[PBEsol ΔSCF on r2SCAN+rVV10 geometries] dried amorphous SiO2 surface with strained, exposed Si and a free OH density of 1.4 nm⁻², C atom (bonded to H, O and C) of intact adsorbed butanal, coverage 0.69 per nm² (remark: not checked against measurements; one small patch, and a learned potential made the glass; the surface is metastable, as it has a lower form; at best metastable, as a reacted form is lower; less sure, as electrons probably drifted into a level that the hole pulls down): core-level C 1s binding-energy shift (relative to C bonded to H, O and C in gaseous butanal) = 0.59 eV
[r2SCAN meta-GGA] a-InZnO (In:Zn = 1:5), O atom (bonded to 4 Zn; 2.22 Å from the defect) at an O vacancy holding one H (charge +1; as H on metal; the missing O was bonded to 4 Zn; nearest metals Zn at 1.9 Å, Zn at 2.0 Å, Zn at 2.0 Å, Zn at 2.8 Å and Zn at 3.1 Å) (remark: not checked against measurements; a learned potential made the glass; without the cell's charged background, about 0.2 eV higher per unit of positive charge; with the core hole its sign may differ): initial-state contribution to the O 1s binding energy shift from the average over O atoms in the defect-free film = 0.19 eV, initial-state O 1s core-level shift (CLS) from the same atom's binding energy in the pristine structure = 0.29 eV
[ωB97X-D3(BJ)] gaseous GeCl3(NCO), name: trichloro(isocyanato)germane: ZPVE = 0.500 eV, ω_min (harmonic) = 14 cm⁻¹, max. harmonic vib. freq. = 2356 cm⁻¹
[r2SCAN+rVV10] amorphous RuO2 film on Ru(0001) bearing 3.8 OH/nm² (model of the native oxide on Ru), reaction H2 → H* + H*, 1.57 nm² cell (remark: not checked against measurements; one patch of a glass that a learned potential made): energy change of reaction from isolated reactants to adsorbed products = -0.72 eV